Calculated properties

* AuHoIn in P-62m, face: (0 0 1): a learned potential, on slabs that it relaxed and DFT didn't Wulff-averaged surface energy from slabs optimized by a machine learning interatomic potential without DFT relaxation 1.39 J m-2, percentage area of the dominant form in the equilibrium habit, from slabs optimised with a machine-learned interatomic potential and not DFT 55 %, Wulff shape flatness (MLIP-relaxed slabs, no DFT relaxation) 1.139, elongation of the Wulff construction from slabs optimized with a machine learning interatomic potential but not with DFT 1, Wulff particle sphericity Ψ (surface slabs relaxed by a machine-learning force field, not DFT) 0.96, Wulff area fraction of {001} from slabs relaxed with a machine-learned potential and not with DFT 1 %
* alpha-O4Sr2V in I4/mmm: r²SCAN+U E_f -3.01 eV per atom
* AlCuLiSc in F-43m: DFT-r2SCAN E_f -0.39 eV per atom
* ErGeNi4 in Cmmm: DFT-r2SCAN bulk modulus 167 GPa
* InMoO4 in Cmmm: r²SCAN+rVV10 E_f -2.01 eV per atom
* BO6V3 in Pnma, (210) surface: r²SCAN+U γ_surf 1.32 J m-2
* Heusler Co2GaTi: DFT-r2SCAN RMS Fermi velocity vF,rms 5.18 10⁵ m/s, a-axis plasma frequency 3.80 eV, ħω_p,b 3.80 eV, c-axis plasma frequency 3.80 eV
* FeLi2O8W2 in P-1, (012) surface: HSE06, as a correction to r²SCAN+rVV10 (remark: about 0.7 eV less on a face of like energy) IP_HSE06 5.94 eV, hybrid-functional (HSE06) electron affinity at the most stable facet 3.49 eV
* Ag2HgSnSe3S in Cm: r²SCAN+rVV10 magnetic moment per atom 0.00 μB/atom
* RhScZn in Cmcm, (130) surface: DFT-r2SCAN γ_surf 1.35 J m-2
* ordered Ge0.5Si0.5S2 in I-4, Bi(Si) defect: the study of a defect (r²SCAN, against HSE06's band edges, with one trapped carrier's self-interaction removed) energy of formation of the defect with the Fermi energy at the gap centre, in the growth limit that favours it 1.77 eV
* ordered GaSe0.5S0.5 in P3m1: an optimally tuned hybrid with spin-orbit coupling theoretical band gap Eg 1.99 eV
* Er2CoSn6 in Cmmm: r²SCAN+rVV10 E_f -0.43 eV per atom
* Ag2Se4SiSr in I222: DFT-HSE06 theoretical min. direct gap 1.34 eV, theoretical electronic band gap Eg with SOC included 0.97 eV
* Sr8Cu15InO16 in C2/m: DFT-HSE06 theoretical band gap Eg 1.89 eV
* ordered Ga0.5Al0.5As0.5P0.5 in R3m: evGW0 theoretical band gap Eg 2.47 eV
* CNNaS in Pnma, (011) surface: the study of adsorption in HSE06+D4 (starting from r²SCAN's structures) E_ads(H) from HSE06+D4 1.39 eV
* N8Sc5Zr3 in R-3m, C(i) defect: DFT-r2SCAN binding energy of a single interstitial C atom -4.49 eV, excess volume of the cell with one added C atom over the pristine cell 12.5 Å3, net cell magnetic moment change ΔM for one added C atom 0.00 μ_B
* HfN3Ti2 in Immm, (103) surface: DFT-r2SCAN (remark: on (103), with the saddle 0.57 eV below the gas) kinetic barrier to dissociative adsorption of H2O gas with the r2SCAN meta-GGA 0.00 eV
* Nb5O9Sr2 in P4/mmm, (201) surface: r²SCAN+rVV10 γ_surf 1.65 J m-2
* ordered AgInTe0.5S1.5 in C2: DFT-r2SCAN r2SCAN electronic dielectric constant 7.42
* BCoTa in Pmmn, (102) surface: DFT-r2SCAN E_ads(H) from r2SCAN -1.03 eV
* MgSnP2 in I-42d: DFT-HSE06 volume 24.9 Å³ per atom
* Ca23GaO32Sn4 in Cm, (110) surface: DFT-r2SCAN γ_surf 0.74 J m-2